Relaxed structures from a DFT study of Si on Hf's site near the interface of amorphous HfO2 on amorphous In3GaZn2O8

They can include metastable forms and reference structures, such as a clean host or a free molecule. Learned potentials proposed many of the starting structures, and made any amorphous part.

A periodic cell (Ga20Hf79In60O320SiZn40, charge +3, net moment 1 μB), relaxed in HSE06:
520
Lattice="11 11 0 -11 11 0 0 0 26.6804" pbc="T T T"
O 4.356 5.751 0.304
In 1.73 9.225 0.28
O 4.359 16.794 0.334
In 1.727 20.251 0.285
O -5.916 11.01 0.508
O 5.05 11.017 0.537
O -7.511 8.298 0.719
O 3.499 8.269 0.705
Ga 0.837 4.068 0.756
Ga 0.821 15.078 0.751
O -0.494 5.378 0.91
In -1.374 12.827 0.947
O -0.503 16.39 0.898
In -1.345 1.808 0.966
O 0.428 7.76 1.117
Zn -5.904 12.873 1.095
Zn 5.054 12.876 1.115
O 0.411 18.777 1.099
O -3.963 5.305 1.427
Zn -4.091 7.384 1.425
Zn 6.901 7.394 1.426
O -3.962 16.295 1.405
O -3.565 9.695 1.482
O 7.451 9.659 1.455
O -2.144 18.345 1.52
O -2.135 7.358 1.567
In -1.392 9.404 1.797
In -1.37 20.386 1.796
O 0.606 2.58 1.911
O 0.697 10.195 1.902
In -9.089 11.938 1.945
In 1.884 11.934 1.948
O 0.591 13.585 1.9
O 0.715 21.203 1.92
O 1.948 5.052 1.971
In -6.133 9.52 1.963
In 4.837 9.516 1.971
O 1.933 16.07 1.962
In 3.668 6.508 2.085
In 3.666 17.53 2.108
In -2.098 5.267 2.347
Zn 7.215 11.396 2.289
In -2.102 16.279 2.348
Ga 0.746 6.449 2.41
Zn -3.773 11.403 2.376
O -7.425 13.149 2.422
O 3.547 13.145 2.438
Zn -5.051 15.131 2.446
Zn 5.934 15.126 2.434
Ga 0.739 17.471 2.402
O -1.757 11.421 2.486
O 9.241 11.398 2.485
O -4.552 13.278 2.52
O 6.449 13.277 2.5
O 5.38 7.62 2.748
O -1.821 3.205 2.776
O -5.613 7.626 2.768
O -1.828 14.219 2.769
O -7.88 10.405 2.941
O 3.102 10.401 2.929
Zn 3.031 3.808 3.279
O 2.134 7.353 3.261
Zn 3.016 14.819 3.263
O 2.126 18.362 3.268
O 4.609 5.035 3.438
O 4.602 16.035 3.442
O 5.764 10.702 3.549
O -5.236 10.69 3.581
O -0.515 16.997 3.646
O -0.497 5.958 3.659
In 1.523 9.238 3.704
In 1.557 20.247 3.75
Zn -6.778 11.857 3.838
O -0.757 9.097 3.888
Zn 4.2 11.841 3.85
O -0.727 20.096 3.898
In -0.006 3.37 4.004
Zn 7.767 13.418 3.953
Zn -3.224 13.459 3.974
In -0.008 14.348 3.998
O -3.096 5.636 4.235
O -3.112 16.635 4.234
O 0.648 1.298 4.322
O 0.65 12.283 4.307
In -1.068 11.117 4.528
In 9.944 11.115 4.53
In -5.245 6.576 4.665
In 5.747 6.586 4.657
In -1.776 7.385 4.671
In -1.776 18.397 4.681
O 1.852 3.966 4.772
O 1.836 14.988 4.75
O -3.738 8.087 4.915
O 7.263 8.1 4.864
O -3.005 11.68 4.941
O 8.009 11.662 4.941
In 6.613 9.935 5.327
In -4.383 9.927 5.357
O -7.543 12.32 5.493
O 3.45 12.315 5.509
O -1.211 14.679 5.639
O -1.202 3.681 5.656
O 3.811 6.904 5.688
O -3.947 14.11 5.678
O 7.068 14.076 5.663
O 3.833 17.888 5.743
Ga -2.914 4.643 5.835
O -9.148 9.197 5.817
O 1.826 9.292 5.752
Ga -2.921 15.669 5.849
In 2.578 5.263 6.219
In 2.585 16.24 6.215
O -4.699 5.467 6.326
O 4.718 9.705 6.333
In 1.506 12.133 6.256
In -9.486 12.201 6.259
O -4.695 16.527 6.348
O -6.271 9.703 6.384
O -1.102 7.916 6.549
Ga 3.329 8.466 6.527
O -0.371 11.034 6.538
O 10.67 11.027 6.548
Ga -7.629 8.434 6.612
O -1.134 18.933 6.567
Zn 5.488 14.569 6.827
Ga -6.753 11.423 6.898
Ga 4.232 11.401 6.914
In -3.389 12.446 6.936
In 7.615 12.421 6.936
Zn -5.504 14.615 6.874
Zn 0.297 9.176 6.98
Zn 0.289 20.166 6.99
O -3.575 10.386 7.229
O 7.429 10.36 7.205
O -5.446 12.588 7.406
O 5.555 12.559 7.4
O -2.199 16.313 7.449
O 3.813 4.258 7.493
O -2.226 5.316 7.452
O 0.997 5.5 7.487
O 3.806 15.197 7.468
O 1.001 16.507 7.479
In -0.463 3.974 7.677
In -0.457 14.967 7.664
O 0.824 2.269 7.943
Ga -1.851 7.046 7.938
O -8.277 11.337 7.898
O 2.709 11.298 7.919
O 0.817 13.25 7.929
Ga -1.893 18.049 7.943
O -1.946 2.283 8.088
Zn -4.543 5.994 8.137
O -1.952 13.315 8.086
Zn -4.662 17.079 8.159
O 2.795 8.114 8.265
O -8.071 8.087 8.421
In -0.73 11.582 8.575
In 10.3 11.56 8.579
O -3.464 7.552 8.738
O 7.508 7.568 8.753
O 6.334 15.029 8.795
O -4.679 15.111 8.814
O 0.44 9.769 8.878
O 0.511 20.731 8.904
Zn 1.449 6.716 8.97
Zn 1.381 17.675 8.99
In -3.985 9.64 9.094
In 7.022 9.695 9.094
O -0.6 7.009 9.295
Zn 2.117 12.929 9.348
O -0.639 18.013 9.296
Zn -5.592 12.345 9.411
Zn 5.401 12.322 9.407
Zn -8.904 13.024 9.396
In 4.294 4.489 9.529
In 2.587 9.803 9.526
In -8.374 9.918 9.491
In 4.312 15.429 9.49
O -5.994 10.412 9.598
O 4.974 10.391 9.58
O -5.702 6.372 9.739
O 9.054 10.02 9.735
In -3.005 3.302 9.762
O -1.019 4.225 9.8
O 5.24 6.446 9.815
O -2.002 10.053 9.764
O 7.266 12.181 9.754
O -3.737 12.31 9.79
In -3.005 14.37 9.765
O -0.992 15.243 9.812
O 3.964 13.447 9.909
O -7.024 13.485 9.908
O 2.663 16.609 10.21
O 2.644 5.659 10.254
Ga -0.529 8.794 10.257
Ga -0.506 19.775 10.285
O -0.588 1.192 10.53
O -0.622 12.202 10.537
In -7.274 7.32 10.679
O 1.315 8.04 10.719
Ga -1.25 5.889 10.777
O -8.703 11.504 10.765
O 2.274 11.457 10.753
Ga -1.229 16.907 10.8
O 1.255 18.872 10.784
In -4.063 7.027 11.008
In 6.97 7.076 10.972
In 3.733 7.224 11.083
O 1.621 2.997 11.189
O -3.047 5.254 11.189
O -4.393 9.054 11.171
O 6.635 9.1 11.162
O 1.609 13.969 11.198
O -3.027 16.284 11.177
O -1.882 7.645 11.297
In 8.529 11.54 11.264
In -2.515 11.585 11.275
O -1.859 18.656 11.354
O -7.49 9.15 11.485
Ga 5.138 10.145 11.527
In -0.418 3.032 11.588
O 3.545 9.173 11.569
Ga -5.874 10.128 11.563
In -0.417 14.026 11.585
O -2.52 2.678 11.789
Zn 0.704 11.367 11.832
O -2.498 13.728 11.838
Zn -10.264 11.369 11.857
In -7.438 12.945 11.937
In 3.508 12.922 11.939
In 2.013 4.804 12.112
O -0.25 9.674 12.091
In 2.014 15.796 12.073
O -0.212 20.663 12.107
O 4.028 4.073 12.158
O -0.162 5.235 12.167
O 5.387 11.901 12.239
O 3.978 15.034 12.169
O -0.187 16.208 12.222
O -5.572 11.898 12.252
O -5.816 6.773 12.468
O 5.343 6.794 12.522
In 1.273 8.315 12.785
In 1.257 19.277 12.819
Zn -3.012 4.193 12.916
Zn -2.978 15.265 12.893
O 8.051 10.674 13.049
In -1.939 8.732 13.058
O -2.879 10.709 13.104
In -1.927 19.764 13.123
O -0.17 1.531 13.155
O 2.551 6.603 13.204
O -0.23 12.494 13.187
Ga 4.949 5.152 13.271
Ga 4.904 16.128 13.262
O 2.137 17.419 13.452
O -5.831 9.856 13.613
O -8.359 12.046 13.59
O 2.56 12.013 13.587
O 5.192 9.881 13.686
O 6.336 15.167 13.844
O 1.212 3.954 13.949
O -0.357 7.49 13.859
Zn -5.231 8.026 13.916
O -4.565 15.284 13.866
O -3.366 7.68 14.033
Zn 5.831 8.068 13.971
O 1.178 14.866 14.003
O -0.415 18.488 13.987
O -3.327 18.66 14.1
Hf -4.669 11.425 14.228
Hf 6.34 11.46 14.175
Zn -7.635 10.379 14.325
Zn 3.345 10.356 14.301
O -1.847 4.599 14.416
Hf -0.069 5.578 14.362
Hf 0.111 16.599 14.37
O -8.772 8.786 14.636
Zn -1.306 11.555 14.552
O -1.799 15.637 14.602
Hf 1.192 2.064 14.684
O 2.163 8.792 14.657
Zn 9.768 11.788 14.678
Hf 1.126 12.964 14.706
O 4.297 5.324 15.025
O 4.236 16.325 15.012
O 5.186 12.95 15.135
O -5.698 13.006 15.133
Hf 3.075 7.022 15.336
O -10.533 11.001 15.378
O 0.415 11.01 15.434
O -2.963 11.527 15.448
O 8.045 11.575 15.364
Hf 3.076 18.014 15.376
Zn -2.776 6.723 15.552
Zn -2.869 17.691 15.639
O -0.555 2.482 15.665
O -6.145 7.982 15.656
O 4.841 8.002 15.675
O -0.696 13.559 15.724
O 1.447 5.932 15.82
Hf 5.757 14.935 15.795
Hf -5.221 15.003 15.8
Si -1.874 14.615 15.911
O 1.368 17.037 15.931
O -5.257 10.726 16.086
O -1.034 5.969 16.241
O 5.875 10.793 16.162
O 2.426 13.263 16.243
O -8.517 13.439 16.219
O -3.328 13.978 16.242
O 3.129 10.664 16.271
O -7.918 10.774 16.276
Hf -1.762 3.889 16.437
O -4.128 5.499 16.403
O 7.431 13.883 16.426
O -4.192 16.541 16.575
Hf 1.338 9.744 16.696
Hf -9.652 9.811 16.652
O -1.177 16.976 16.714
Hf -6.665 12.248 16.819
Hf 4.342 12.142 16.853
O 7.54 8.039 17.041
O -3.357 7.979 17.05
Hf -5.196 8.955 17.16
Hf 5.728 9.037 17.164
O -1.695 15.716 17.207
O 2.438 7.87 17.271
Hf 7.778 11.979 17.308
O 2.517 18.884 17.3
O -0.22 19.352 17.333
O -0.23 8.318 17.379
Hf -3.119 11.996 17.376
O -6.325 14.449 17.368
O 4.483 14.461 17.364
O 0.128 4.148 17.599
Hf 0.599 6.424 17.636
O -1.486 10.742 17.691
O 9.441 10.724 17.657
O 0.601 15.353 17.774
Hf 0.767 17.613 17.815
Hf 2.008 3.347 17.912
Hf 2.34 14.289 17.89
O -1.758 2.123 18.23
O -2.368 4.705 18.209
O -5.017 12.33 18.224
O 5.962 12.321 18.307
O -1.747 13.14 18.342
Hf -1.993 19.849 18.302
Hf -3.918 6.055 18.355
O -5.681 7.428 18.435
O 5.215 7.467 18.449
Hf -1.97 8.854 18.355
Hf -4.214 17.265 18.428
O -6.479 9.929 18.511
O 4.458 9.972 18.525
O -3.76 10.103 18.473
O 7.19 10.055 18.526
O -9.739 10.707 18.459
O 1.323 10.67 18.492
O 2.165 5.219 18.699
O 3.453 12.79 18.703
O -7.632 12.897 18.651
O 2.26 16.217 18.776
O 0.898 2.156 19.114
O 0.984 13.166 19.076
Hf -0.527 0.6 19.222
Hf -0.461 11.593 19.256
O -4.931 15.78 19.349
O 5.968 15.812 19.286
Hf -0.956 3.713 19.436
Hf -7.34 8.188 19.406
Hf 3.516 8.229 19.43
Hf -5.757 13.978 19.441
Hf -0.719 14.676 19.373
O -2.67 18.155 19.411
O -0.321 5.907 19.51
O -2.648 7.24 19.504
Hf 5.301 13.992 19.509
O -0.301 16.889 19.503
O 1.496 18.714 19.694
O 1.477 7.767 19.783
O -0.971 9.536 20.004
Hf -5.085 10.723 20.019
O -0.998 20.481 19.962
Hf 5.909 10.702 20.061
Hf -8.51 11.699 20.072
Hf 2.53 11.685 20.14
O -2.297 15.479 20.404
O -4.161 13.38 20.463
O 6.875 13.467 20.545
Hf 1.525 5.803 20.636
O 3.626 6.601 20.628
O -1.162 1.974 20.695
O -2.303 4.533 20.714
O -8.298 9.729 20.711
O -6.476 12.054 20.686
O -1.078 13.008 20.706
Hf 1.538 16.819 20.739
O 3.607 17.575 20.67
O 2.716 9.732 20.78
O 4.554 12.054 20.772
O -5.933 9.058 20.894
O 5.063 9.05 20.897
O 0.486 4.018 21.026
O -10.377 11.2 20.985
O 0.658 11.207 21.026
O 0.531 15.017 21.03
Hf -1.696 6.361 21.144
O -6.713 14.701 21.109
Hf -1.7 17.292 21.07
Hf 0.687 9.097 21.24
O 4.317 14.699 21.165
Hf 0.687 20.103 21.182
O -3.671 10.615 21.373
O 7.34 10.629 21.394
O -8.693 12.932 21.703
O 2.324 12.945 21.741
O 0.109 6.989 21.896
Hf -3.417 14.477 21.895
O 0.105 17.981 21.85
Hf -3.466 3.519 22.049
O -2.918 18.585 22.045
Hf 0.324 2.168 22.084
O -2.939 7.611 22.123
Hf 0.345 13.14 22.137
Hf 4.409 5.495 22.197
O -4.559 16.183 22.309
Hf 4.412 16.506 22.261
O -4.58 5.224 22.403
O 2.279 5.648 22.517
Hf 3.923 9.134 22.628
Hf -7.098 9.158 22.599
Hf -6.823 13.166 22.637
O 2.273 16.65 22.591
Hf -2.789 9.527 22.686
Hf 8.238 9.495 22.654
Hf 4.183 13.157 22.694
O 1.982 8.563 22.839
O -0.768 9.406 22.813
O 1.965 19.571 22.787
O -0.745 20.401 22.779
O -2.118 16.253 22.906
O -2.142 5.329 23.071
O 4.21 11.037 23.135
O -6.797 11.06 23.102
O 4.842 7.355 23.238
O -4.756 13.379 23.164
O -2.057 13.6 23.231
O -2.064 2.604 23.29
O -6.217 7.386 23.261
O 6.22 13.37 23.27
O -6.928 15.058 23.605
O 0.608 0.691 23.712
O 0.608 11.685 23.737
O 4.059 15.064 23.659
Hf -3.723 17.55 23.737
O 0.448 3.265 23.817
Hf -3.711 6.59 23.823
Hf 1.368 6.861 23.83
O 0.462 14.268 23.83
Hf 1.376 17.907 23.872
O 7.306 8.603 24.231
O -2.368 10.917 24.242
O 8.633 10.886 24.237
O -3.722 8.652 24.279
Hf -1.275 15.232 24.532
Hf -1.264 4.218 24.573
Hf -3.449 12.712 24.619
O 3.233 12.829 24.585
O -7.767 12.857 24.554
Hf -0.482 10.252 24.719
Hf 7.566 12.683 24.678
Hf -0.466 21.253 24.686
O -7.234 9.222 24.831
O 3.796 9.185 24.838
O -0.047 5.913 24.914
O -4.856 11.219 24.908
O 6.156 11.185 24.946
O -0.039 16.914 24.887
O -5.228 5.829 25.008
O 5.798 5.797 24.975
O 2.843 6.298 25.022
O 2.822 17.337 25.079
O 0.598 8.508 25.249
O 0.623 19.52 25.236
Hf 1.184 1.905 25.259
Hf -6.858 11.139 25.257
Hf 4.143 11.109 25.281
Hf 1.184 12.908 25.282
O -2.508 17.182 25.349
O -2.969 14.518 25.416
O -2.965 3.506 25.469
O -2.554 6.235 25.478
Hf 3.853 4.318 25.581
Hf -6.485 7.42 25.603
Hf 4.529 7.373 25.585
Hf 3.851 15.356 25.63
Hf -3.706 9.935 26.094
Hf 7.324 9.875 26.065
O -0.126 0.557 26.19
O -0.4 3.105 26.205
O -1.699 9.162 26.222
O -0.139 11.579 26.207
O -0.418 14.129 26.189
O -1.681 20.133 26.192
O 2.163 3.521 26.272
Zn -4.238 4.677 26.308
O 2.162 14.522 26.287
Zn -4.247 15.655 26.294
Hf -0.956 7.117 26.372
O -5.726 14.17 26.376
O 5.259 14.21 26.438
Hf -0.966 18.105 26.351
O 6.08 8.287 26.535
O -8.598 11.307 26.507
O 2.386 11.276 26.507
O -4.941 8.322 26.577
O -3.036 11.986 26.589
O 7.986 11.951 26.617
